First-principles data

## clean W(110), reaction Ta(NMe2)5 → Ta(NMe2)4* + NMe2* (Ta(NMe2)5 = pentakis(dimethylamido)tantalum) at a full inhibitor layer of aniline (bound by aniline → C6H6N* + ½ H2; 2.7 per nm²), 1.48 nm² of surface per supercell
r²SCAN+rVV10 results
Bader charge on the reacting W atom in the transition state: 0.30 e
Bader charge on the reacting Ta atom in the transition state: 2.50 e
Bader charge on the reacting N atom in the transition state: -1.16 e